DFT results

Within r²SCAN, monoclinic lanthanum calcium oxyborate in Cm is found to have a bulk modulus divided by modulus of rigidity of 2.48, a longitudinal wave velocity of 6.70 km s⁻¹, a transverse acoustic velocity of 3.43 km s⁻¹, an average elastic wave velocity vm of 3.84 km s⁻¹, a θD of 487 K and a minimum phonon thermal conductivity of 1.4 W m-1 K-1.
tetragonal NiAuZn6 in P4/mmm was studied in r²SCAN (remark: metallic, and in good metals electrons carry most of the heat), where its bulk modulus divided by modulus of rigidity equals 3.25, its longitudinal wave velocity equals 4.24 km s⁻¹, its transverse acoustic velocity equals 1.98 km s⁻¹, its average elastic wave velocity vm equals 2.23 km s⁻¹, its θD equals 277 K and its minimum phonon thermal conductivity equals 0.80 W m-1 K-1.
orthorhombic La3Rh4Ge4 in Immm was studied in r²SCAN (remark: metallic, and in good metals electrons carry most of the heat), where its bulk modulus divided by modulus of rigidity equals 2.75, its longitudinal wave velocity equals 4.62 km s⁻¹, its transverse acoustic velocity equals 2.29 km s⁻¹, its average elastic wave velocity vm equals 2.57 km s⁻¹, its θD equals 279 K and its minimum phonon thermal conductivity equals 0.68 W m-1 K-1.
Bi2MnFeO6 in P1 was studied in r2SCAN+U, where its bulk modulus divided by modulus of rigidity equals 1.95, its longitudinal wave velocity equals 4.53 km s⁻¹, its transverse acoustic velocity equals 2.50 km s⁻¹, its average elastic wave velocity vm equals 2.79 km s⁻¹, its θD equals 357 K and its minimum phonon thermal conductivity equals 0.98 W m-1 K-1.
Within r2SCAN+rVV10, orthorhombic AlSbO3 in P212121 is found to have a bulk modulus divided by modulus of rigidity of 1.54, a longitudinal wave velocity of 3.91 km s⁻¹, a transverse acoustic velocity of 2.31 km s⁻¹, an average elastic wave velocity vm of 2.56 km s⁻¹, a θD of 308 K and a minimum phonon thermal conductivity of 0.78 W m-1 K-1.
marcasite chromium diantimonide was studied in r²SCAN, where its bulk modulus divided by modulus of rigidity equals 1.46, its longitudinal wave velocity equals 4.28 km s⁻¹, its transverse acoustic velocity equals 2.56 km s⁻¹, its average elastic wave velocity vm equals 2.84 km s⁻¹, its θD equals 295 K and its minimum phonon thermal conductivity equals 0.64 W m-1 K-1. Measurements on CrSb2 (Pnnm) find a Debye temperature of 290 K (marcasite/loellingite type, 90 K, calorimetric, maximum of the temperature-dependent Debye temperature).
orthorhombic Ti5MoIr6 in Immm was studied in r²SCAN (remark: metallic, and in good metals electrons carry most of the heat), where its bulk modulus divided by modulus of rigidity equals 2.21, its longitudinal wave velocity equals 5.45 km s⁻¹, its transverse acoustic velocity equals 2.90 km s⁻¹, its average elastic wave velocity vm equals 3.24 km s⁻¹, its θD equals 392 K and its minimum phonon thermal conductivity equals 1.0 W m-1 K-1.
Within r2SCAN+U, monoclinic NaYCoWO6 in P21 is found to have a bulk modulus divided by modulus of rigidity of 2.19, a longitudinal wave velocity of 5.98 km s⁻¹, a transverse acoustic velocity of 3.18 km s⁻¹, an average elastic wave velocity vm of 3.56 km s⁻¹, a θD of 469 K and a minimum phonon thermal conductivity of 1.3 W m-1 K-1.
cubic Nb6VGa in Pm-3 was studied in r²SCAN (remark: metallic, and in good metals electrons carry most of the heat), where its bulk modulus divided by modulus of rigidity equals 2.45, its longitudinal wave velocity equals 5.70 km s⁻¹, its transverse acoustic velocity equals 2.93 km s⁻¹, its average elastic wave velocity vm equals 3.28 km s⁻¹, its θD equals 378 K and its minimum phonon thermal conductivity equals 0.96 W m-1 K-1.
orthorhombic dicalcium ferrite in Ima2 was studied in r2SCAN+U, where its bulk modulus divided by modulus of rigidity equals 2.17, its longitudinal wave velocity equals 7.39 km s⁻¹, its transverse acoustic velocity equals 3.95 km s⁻¹, its average elastic wave velocity vm equals 4.41 km s⁻¹, its θD equals 567 K and its minimum phonon thermal conductivity equals 1.6 W m-1 K-1.
Ca2MgZn in Cmcm was studied in r²SCAN (remark: metallic, and in good metals electrons carry most of the heat), where its bulk modulus divided by modulus of rigidity equals 2.29, its longitudinal wave velocity equals 4.41 km s⁻¹, its transverse acoustic velocity equals 2.31 km s⁻¹, its average elastic wave velocity vm equals 2.59 km s⁻¹, its θD equals 254 K and its minimum phonon thermal conductivity equals 0.55 W m-1 K-1.
Within r²SCAN, orthorhombic Sc2AlB2 in Cmmm (remark: metallic, and in good metals electrons carry most of the heat) is found to have a bulk modulus divided by modulus of rigidity of 1.08, a longitudinal wave velocity of 9.17 km s⁻¹, a transverse acoustic velocity of 5.90 km s⁻¹, an average elastic wave velocity vm of 6.48 km s⁻¹, a θD of 811 K and a minimum phonon thermal conductivity of 2.1 W m-1 K-1.
Within r²SCAN, hexagonal Ca2Zn3Al6 in P-62m (remark: metallic, and in good metals electrons carry most of the heat) is found to have a bulk modulus divided by modulus of rigidity of 1.47, a longitudinal wave velocity of 6.11 km s⁻¹, a transverse acoustic velocity of 3.65 km s⁻¹, an average elastic wave velocity vm of 4.04 km s⁻¹, a θD of 446 K and a minimum phonon thermal conductivity of 1.0 W m-1 K-1.
Within r²SCAN, cubic W2Cu3Ga8 in I-43d (remark: metallic, and in good metals electrons carry most of the heat) is found to have a bulk modulus divided by modulus of rigidity of 1.95, a longitudinal wave velocity of 4.88 km s⁻¹, a transverse acoustic velocity of 2.69 km s⁻¹, an average elastic wave velocity vm of 3.00 km s⁻¹, a θD of 352 K and a minimum phonon thermal conductivity of 0.89 W m-1 K-1.
Within r2SCAN+rVV10, Rb3OI in P63/mmc is found to have a bulk modulus divided by modulus of rigidity of 1.79, a longitudinal wave velocity of 2.79 km s⁻¹, a transverse acoustic velocity of 1.58 km s⁻¹, an average elastic wave velocity vm of 1.75 km s⁻¹, a θD of 161 K and a minimum phonon thermal conductivity of 0.31 W m-1 K-1.
tetragonal Ti2MnCoRh2Al2 in P-4m2 was studied in r²SCAN (remark: metallic, and in good metals electrons carry most of the heat), where its bulk modulus divided by modulus of rigidity equals 1.88, its longitudinal wave velocity equals 5.98 km s⁻¹, its transverse acoustic velocity equals 3.33 km s⁻¹, its average elastic wave velocity vm equals 3.71 km s⁻¹, its θD equals 461 K and its minimum phonon thermal conductivity equals 1.2 W m-1 K-1.